Simulation summary

Task: estimate the HSE06 on r2SCAN+rVV10 geometries result for a stack of MoSe2, WSe2 and WSe2 (bottom to top) in AbA CaC BcB stacking (sites lettered from the bottom, anions in capitals, strained to a common lattice) (remark: not checked against measurements).
Answer: layer 2 character of the conduction-band minimum (bottom layer = 1) 0.00 % and layer 3 character of the conduction-band minimum (bottom layer = 1) 0.00 %